PON (phosphorus oxynitride) [P1] / r2SCAN / elastic constant (C44) 61.6 GPa / elastic constant (C55) 52.2 GPa / elastic constant (C66) 69.5 GPa / elastic constant (C14) -1.5 GPa / elastic constant (C15) 0.0 GPa / elastic constant (C16) 2.3 GPa
Y5CuW8O32 [C2] / r2SCAN / volume 12 Å³/atom